First-principles data

crystal  space group  case  method  remark  result
AlF₃  -  primary knock-on aluminum atom, 176-atom α-AlF₃ supercell at 0 K, 6-fold F-coordinated recoil atom, v ∥ [1 -0.14 -0.86 -0.18], 22° to the nearest bond, b = 0.5 Å for the F atom 4.1 Å ahead, one trajectory, T_recoil = 56.3 eV  DFT-r2SCAN  not checked against measurements  trajectory maximum of E_pot − E_pot(perfect crystal) 36.66 eV
AlN  -  nearest-neighbor Hf_Al–Hf_Al pair, charge +1, spin 1/2, about Cs symmetry, nucleus: Al with 4 N at 1.87 to 1.91 Å, 3.08 Å from the atom with the most spin  PBEsol on HSE06 geometries  -  ²⁷Al CQ -3.28 MHz; Voronoi atomic spin population ρ 0.074 electrons
single F-for-O substitution in an amorphous oxide with cation composition In:Ga:Zn = 2:3:1  -  O site originally coordinated by two Ga at 1.84 and 1.85 Å and one In at 2.16 Å  DD-PBE0  a learned potential made the glass; not checked against measurements; one site in one model  Fermi level, counted upwards from the conduction band minimum, at which the ion takes two electrons and parts into a neutral O vacancy and a distant ion (charge +1) 0.03 eV
bare Mo(110)  -  band of the in-plane vibration of H bonded to three Mo (mixed with the up-and-down vibration of H bonded to three Mo; the lower in wavenumber of 2 such; one mode per cell) at the reacting site before the step NMe2* + H* → HNMe2 (earlier: HNMe2 dissociates at a bond to H), 1.1 nm² cell  r²SCAN+rVV10  -  proportion of the band due to the named motion 76 %
amorphous Ta2O5 with 4.7 OH per nm²  -  O atom (in C6H15O3Ti; bonded to H and Ti; accepting an H bond from O, donating an H bond to O) of the adsorbed product of the step O-Ti(OiPr)3* + H2O → O-Ti(OH)(OiPr)2* + iPrOH (earlier: Ti(OiPr)4 binds at O-H and loses OiPr as iPrOH), coverage 0.79 per nm²  PBEsol ΔSCF on r²SCAN+rVV10 geometries  its lab check passed, but had no case like this; one small patch, and a learned potential made the glass; the surface is metastable, as it has a lower form; the product may have lower forms  O 1s core-level binding energy (CLBE, from the surface's pre-adsorption vacuum level, aligned to one measured peak) 535.41 eV; O 1s CLS relative to the substrate component 0.06 eV
reaction H2* → 2 H* on Al/Co-terminated CoAl(110) precovered with 14.3 Al per nm²  -  slab area 0.91 × 10⁻¹⁴ cm² per cell  rev-vdW-DF2  this method missed its lab check on clean surfaces' barriers; the clean surface's value is doubtful; it binds differently on the clean surface  ETS(covered) − ETS(clean), both relative to the gas phase 0.59 eV
β-Si3N4  P63/m  B on Si's site next to C on N's site, on the N site with 3 Si neighbours at a mean 1.73 Å, net spin 0 μB at charge +2 and 1 μB at charge +1  DFT-HSE06  such values missed their lab check  Franck–Condon relaxation energy in charge state +2 after a vertical transition from charge state +1 0.93 eV; Huang-Rhys parameter for charge state +2, from the relaxed geometry of charge state +1 25; effective phonon frequency ħΩ for charge state +2 in the +2/+1 configuration coordinate diagram 31 meV; Franck–Condon relaxation energy in charge state +1 after a vertical transition from charge state +2 2.10 eV; Huang-Rhys parameter for charge state +1, from the relaxed geometry of charge state +2 35; effective phonon frequency ħΩ for charge state +1 in the +2/+1 configuration coordinate diagram 57 meV
Si  P6₃/mmc, hexagonal  hexagonal-diamond structure, in tension along [2-1-10], other stresses relaxed  DFT-r2SCAN  -  minimum phonon frequency over q-points commensurate with a small supercell at a tensile strain of 20% (excluding acoustic modes at Γ, imaginary given as negative) 2.40 THz